ZrWTe8 (P422), (110)-plane biaxial strain: +2%, cell clamped out of plane
functional: GGA-PBEsol
calculated band gap: 0.00 eV

AuGaTe2 (P-3m1)
functional: GGA-PBEsol
density of states within about 0.2 eV of the Fermi level: 0.432 states/eV per atom
mean Fermi velocity: 7.551 10⁵ m/s